Calculated properties

hexagonal SZn (space group P63mc, no. 186), IDB* configuration of the (11-20) inversion domain boundary, laterally translated relative to the ideal structure, repeat distance of 30 Å by TASK on r²SCAN geometries (remark: not checked against measurements; a shift away from the gap comes only from the repetition) => calculated band-gap shrinkage -0.021 eV, valence band edge shift with respect to the perfect crystal 0.002 eV, conduction-band-edge shift with respect to the defect-free crystal, ΔE_CBM 0.023 eV
reaction Mo((CH3)3CN)2(N(CH3)2)2* → Mo(CH3C(CH2)(CH3)N)((CH3)3CN)(N(CH3)2)2* + H* on Mo(110) precovered with 1.1 (CH3)3CN per nm², surface cell area 1.75 nm² by rev-vdW-DF2 => C–H distance in the transition state, breaking bond 1.57 Å, TS imaginary mode frequency with a frozen slab (absolute value) 1109 cm^-1, net Bader charge on the adsorbate in the activated complex -1.96 e, ZPE correction to E_a,fwd -0.18 eV
clean amorphous InGaZnO4 surface, surface In atom (bonded to 4 O, and to Cl of the adsorbate; 1.1 Å below the adsorbate-free surface's top heavy atom) beside intact adsorbed Si2Cl6, surface coverage 0.86 nm⁻² by PBEsol ΔSCF on r²SCAN+rVV10 geometries (remark: its lab check passed, but had no case like this; one small patch, and a learned potential made the glass; its calibration, in a metal, may not carry over; at best metastable, as a reacted form is lower) => In 3d5/2 binding energy (referenced to the vacuum level of the adsorbate-free surface, calibrated to one measured line) 450.67 eV
reaction Al(CH3)2(Cp)* → Al(CH3)(Cp)* + CH3* on Al-terminated θ-CuAl2(001) by r²SCAN+rVV10//rev-vdW-DF2 (remark: this method puts whole depositions too far uphill; a bond is so stretched that an adsorbate may be little more than its pieces) => reaction energy E_rxn, non-interacting separate adsorbates -0.04 eV
SiO2 (amorphous, low density), one HCl molecule, guest at the saddle point in one glass model's migration bottleneck, inside a ring with 9 Si and 9 O members, centred 2.44 Å from the nearest atom before gas insertion, tightest contact H to O 1.67 Å by r²SCAN+rVV10 (remark: the glass is a bond-switching model; the top is approximate, as no saddle converged) => Bader charge q_mol of the molecule -0.02 e, molecular bond length 1.296 Å, largest single-atom displacement of the glass network 0.31 Å, strain energy E_strain of the host glass 0.17 eV
corundum-type Ga2O3, As-for-Ga substitution, uncharged defects, mean over crystal directions by HSE06 (partly with r²SCAN force constants) + T-matrix and Boltzmann transport (remark: the same calculation in r2SCAN missed its lab check; may not be converged in the phonon mesh) => concentration of defects at which the phonon thermal conductivity at 300 K falls by 10% 5.3e+19 cm⁻³
4H-CSi, Zn-for-Si substitution, 4H polytype, charge -1, spin 1/2, on the hexagonal site of Si, about Cs symmetry, nucleus: Si with 4 C at 1.85 to 1.89 Å, 1.85 Å from the atom with the most spin by hybrid DFT (HSE06) (remark: the isotropic part lacks core polarization) => isotropic hyperfine interaction with the ²⁹Si nucleus 23.6 MHz, b(²⁹Si) (A∥ = a + 2b) 0.33 MHz
β-N4Si3, Fe interstitial, charge 0, spin 1, about S6 symmetry, nucleus: Si with 4 N at 1.73 to 1.75 Å, 2.77 Å from the atom with the most spin, mean of 6 alike by DD-PBE0 on HSE06 geometries (remark: the isotropic part lacks core polarization) => isotropic hyperfine interaction with the ²⁹Si nucleus 1.51 MHz, b(²⁹Si) (A∥ = a + 2b) -0.47 MHz
cubic Ta (space group Im-3m, no. 229), screw dislocation with Burgers vector 1/2⟨111⟩, b = 1/2⟨111⟩, line direction ⟨111⟩, dislocation dipole array with core separation 25 Å by DFT-PBEsol (remark: not checked against measurements) => lower bound of the signed atomic volume change (Voronoi, vs. bulk) at the core -0.3 %, maximum change in atomic Voronoi volume relative to bulk at the dislocation core 2.4 %
an N dangling bond (backed by two Si) near the interface of Si3N4 on Si(111), 0.8 Å into the amorphous Si3N4 from interface 1 by DFT (r2SCAN) (remark: one site in one model; shallow levels aren't counted) => most stable defect charge state with the Fermi energy at the top of the silicon valence band 0.00 e, q at E_F = E_CBM of Si -1 e
PF3 adsorbed on the hydroxylated (0001) surface of α-Al2O3, with 15.3 bridging OH groups per nm², molecular adsorbate, areal density 0.73 nm⁻² by RPBE-D3//r²SCAN+rVV10 (remark: not checked against measurements) => electronic adsorption energy ΔE_ads, exothermic negative -0.42 eV
single Co atom on freestanding monolayer h-BN with one B vacancy by HSE06+rVV10 on r²SCAN+rVV10 geometries (remark: not checked against measurements; assumes that the spin changes freely; leaving the opening costs more) => through-plane migration barrier across the sheet from the landing site 0.95 eV
unsupported 8-cation-layer Hf0.5Zr0.5O2 (001) slab cleaved from the monoclinic P21/c phase, ordering: alternating Hf/Zr planes, surface substitution: O → 2 F, substitutions per face per cell: 2, cell area: 27 Å² by PBEsol on r²SCAN+rVV10 geometries (remark: not checked against measurements) => E_surf (mean of both faces, relative to the crystal and free HF and H2O at 0 K) -0.91 J m-2, energy with respect to the bulk monoclinic (P21/c) phase and isolated HF and H2O molecules at 0 K -188.6 meV per cation, relative energy of the parent bulk polymorph, referenced to bulk monoclinic P21/c 0.1 meV per cation, reaction energy relative to the bare film per O replaced by 2 F, consuming HF and releasing H2O (negative if favorable) -2.102 eV, magnitude of the vacuum potential step across the slab 0.07 eV
gaseous AlMe2Cl(NMe3) by PBE0-D3(BJ) => permanent dipole moment 5.74 D, E_HOMO -7.07 eV, calculated HOMO-LUMO energy gap 6.59 eV, zero-point correction 516.9 kJ/mol, standard molar entropy at 298 K 460 J/(mol K), harmonic frequency of the mode with the highest IR intensity 686 cm^-1
Al(CH3)3* + RhCl(CO)2* -> Al(CH3)3Cl* + Rh(CO)2* on Al/Rh-terminated RhAl (110) by r²SCAN+rVV10//rev-vdW-DF2 (remark: this method puts whole depositions too far uphill; a pose with a barely broken bond is lower) => reaction energy E_rxn, non-interacting separate adsorbates -0.28 eV
BCl adsorbed on Ru(0001) precovered with 23.6 B per nm², 1.02 nm² cell by optB88-vdW//rev-vdW-DF2 (remark: the same calculation in rev-vdW-DF2 missed its lab check on clean surfaces; the surface itself rearranges; the layer has a lower arrangement that the search missed; the search may have missed a lower arrangement of the layer) => ΔE_form with BH3, HCl and H2 gases as the energy reference -2.56 eV, E_ads − E_ads(clean surface), positive if weaker -0.06 eV
gas-phase dissociative ionization e⁻ + BMe2(OSiH3) → BMe(OSiH3) + CH3⁺ + 2 e⁻ by r²SCAN-D4//ωB97X-D3(BJ) (remark: not checked against measurements) => reaction threshold energy from thermochemistry at 0 K 14.18 eV
Si (space group Fd-3m), in shear on (110) along [1-10], other stresses relaxed by RPBE (remark: not checked against measurements) => critical engineering shear strain at the stress peak 31.5 %
gas-phase dissociation Ru(CO)4(NCMe)⁺ → Ru(CO)4⁺ + MeCN, NCMe: acetonitrile by ωB97M-V//ωB97X-D3(BJ) (remark: not checked against measurements; far from the other functionals) => E_diss at 0 K 1.56 eV
LaF3(0001), ligand transfer F* + SiCl2(CH3)2 → Cl* + SiFCl(CH3)2, which hands Cl to a top La atom (originally bonded to 9 F), 1.33 nm² cell by transition-state theory on HSE06-D3(BJ)//r²SCAN+rVV10 (remark: r2SCAN+rVV10 missed its lab check on barriers; other bonds change too) => log10 of the pseudo-first-order rate constant in s⁻¹ per free site, from the gas at 1 Torr and 150 °C 1.3, log10 of the pseudo-first-order rate constant in s⁻¹ per free site, from the gas at 1 Torr and 250 °C 1.2, log10 of the pseudo-first-order rate constant in s⁻¹ per free site, from the gas at 1 Torr and 350 °C 1.2, log10 of the surface reaction rate constant in s⁻¹ at 150 °C, from the adsorbed state 4.5, log10 of the surface reaction rate constant in s⁻¹ at 250 °C, from the adsorbed state 6.0, log10 of the surface reaction rate constant in s⁻¹ at 350 °C, from the adsorbed state 7.0
Al–H bond cleavage on electron attachment to gas-phase AlH giving H⁻ and neutral Al by B2GP-PLYP-D3(BJ)//ωB97X-D3(BJ) (remark: not checked against measurements) => reaction threshold energy from thermochemistry at 0 K 2.45 eV
amorphous multicomponent oxide with In, Ga and Zn cations in a mole ratio of 1:2:1, Ga atom (bonded to 4 O at 1.82 to 1.88 Å), sample 2, generated by quenching, no defect introduced by r²SCAN with semicore states (remark: such values missed their lab check; a learned potential made the glass) => ⁷¹Ga quadrupole coupling constant (C_Q) 11.7 MHz
gaseous Si2H5Cl⁻, doublet, anion of: chlorodisilane by ωB97X-D3(BJ) => total Hirshfeld charge of the SiH3 moiety -0.32 e, total Hirshfeld charge of the SiH2 moiety -0.25 e, Hirshfeld charge q(Cl) -0.43 e, Hirshfeld spin population on the SiH3 group 0.29, Hirshfeld spin population on the SiH2 group 0.53, integrated spin density on the Cl atom (Hirshfeld partitioning) 0.18
V_O defect in the interface region of a-Al2O3 on a-InGa3Zn2O8, 1.9 Å into the amorphous Al2O3 from interface 2, total charge +2, reaction: H in the O vacancy + H on a nearby anion → the vacancy + H2 by HISS + transition-state theory with a kT/h prefactor (remark: one path at one site in one model; not checked against measurements) => log10 of the zero-point-energy-corrected forward reaction frequency in Hz (s⁻¹) at 125 °C -1.1, log10 of the zero-point-energy-corrected forward reaction frequency in Hz (s⁻¹) at 400 °C 4.9, log10 of the ZPE-corrected reverse rate constant in s⁻¹ at 125 °C 4.6, log10 of the ZPE-corrected reverse rate constant in s⁻¹ at 400 °C 8.3